1. GaRhCoFe [F-43m, #216]: r2SCAN imaginary part of the interband dielectric function at 3 eV 19, imaginary part of the interband dielectric function at 5 eV 8.1
2. GaRh2Sc3 [P4/mmm, #123]: r2SCAN imaginary part of the interband dielectric function at 3 eV 10, imaginary part of the interband dielectric function at 5 eV 12
3. ZnIrNb2 [Pmmm, #47]: r2SCAN imaginary part of the interband dielectric function at 3 eV 20, imaginary part of the interband dielectric function at 5 eV 12
4. Ga4In3Ge2 [P-62m, #189]: r2SCAN imaginary part of the interband dielectric function at 0.5 eV 141, imaginary part of the interband dielectric function at 0.75 eV 90, imaginary part of the interband dielectric function at 1 eV 112, imaginary part of the interband dielectric function at 1.25 eV 78, imaginary part of the interband dielectric function at 1.5 eV 74, imaginary part of the interband dielectric function at 2 eV 38
5. Ag5Zr4 [I4/mmm, #139]: r2SCAN imaginary part of the interband dielectric function at 3 eV 11, imaginary part of the interband dielectric function at 5 eV 7.8
6. ordered Sr0.25Ca0.75Pt2 [R3m, #160]: r2SCAN imaginary part of the interband dielectric function at 3 eV 11, imaginary part of the interband dielectric function at 5 eV 5.4
7. AuRhMg2 [P4/mmm, #123]: r2SCAN imaginary part of the interband dielectric function at 3 eV 11, imaginary part of the interband dielectric function at 5 eV 3.3
8. Sc4AsTe3 [Cmmm, #65]: r2SCAN imaginary part of the interband dielectric function at 3 eV 5.6, imaginary part of the interband dielectric function at 5 eV 9.0
9. Ni2USi2 [I4/mmm, #139]: r2SCAN imaginary part of the interband dielectric function at 3 eV 9.0, imaginary part of the interband dielectric function at 5 eV 10
10. LaPd3Ga9 [C2/m]: r2SCAN imaginary part of the interband dielectric function at 3 eV 15, imaginary part of the interband dielectric function at 5 eV 8.1
11. RhLaSi [P213, #198]: r2SCAN imaginary part of the interband dielectric function at 0.5 eV 44, imaginary part of the interband dielectric function at 0.75 eV 32, imaginary part of the interband dielectric function at 1 eV 31, imaginary part of the interband dielectric function at 1.25 eV 36, imaginary part of the interband dielectric function at 1.5 eV 32, imaginary part of the interband dielectric function at 2 eV 21
12. ZnAgSr2N [P21/m, #11]: r2SCAN imaginary part of the interband dielectric function at 3 eV 5.9, imaginary part of the interband dielectric function at 5 eV 3.6
13. Nb2Ni3Cu [P63/mmc]: r2SCAN imaginary part of the interband dielectric function at 0.5 eV 113, imaginary part of the interband dielectric function at 0.75 eV 79, imaginary part of the interband dielectric function at 1 eV 64, imaginary part of the interband dielectric function at 1.25 eV 55, imaginary part of the interband dielectric function at 1.5 eV 44, imaginary part of the interband dielectric function at 2 eV 28
14. Sn2GaY [I4/mmm, #139]: r2SCAN imaginary part of the interband dielectric function at 0.5 eV 71, imaginary part of the interband dielectric function at 0.75 eV 54, imaginary part of the interband dielectric function at 1 eV 53, imaginary part of the interband dielectric function at 1.25 eV 50, imaginary part of the interband dielectric function at 1.5 eV 44, imaginary part of the interband dielectric function at 2 eV 37
15. NaCl-type BiTm: r2SCAN+rVV10 imaginary part of the interband dielectric function at 3 eV 13, imaginary part of the interband dielectric function at 5 eV 11
16. HfZrTa4 [F-43m]: r2SCAN imaginary part of the interband dielectric function at 0.5 eV 77, imaginary part of the interband dielectric function at 0.75 eV 25, imaginary part of the interband dielectric function at 1 eV 29, imaginary part of the interband dielectric function at 1.25 eV 30, imaginary part of the interband dielectric function at 1.5 eV 26, imaginary part of the interband dielectric function at 2 eV 24